LC-ωPBE-D3(BJ)/SMD//B3LYP-D4 run on aqueous oxidation of the Si-Si bond of SiH3-SiH3 (a cluster model of silicon) by H2O2 with H3O⁺, one-step oxidation mechanism, with 3 additional explicit waters, etchant as a preformed complex at 1 M (remark: this method missed its lab check) finished: Gibbs energy of the transition state relative to the separated reactants (2 Si-O bonds form, Si-Si breaks, O-O breaks and 2 H transfers, 25 °C) = 149.0 kJ/mol
ωB97M-V/SMD//B3LYP-D4 run on the aqueous oxidation of the Ge-Ge bond of Ge(GeH3)3-GeH3 (a cluster model of germanium) by H2SO5, 3 further explicit waters, etchant at 1 mol/L, its parts already together, one-step oxidation (remark: this method missed its lab check; probably too high, as this functional overestimates saddles with a long O-O bond) finished: Gibbs energy of the transition state relative to the separated reactants (2 Ge-O bonds form, Ge-Ge breaks, O-O breaks and 2 H transfers, 25 °C) = 142.5 kJ/mol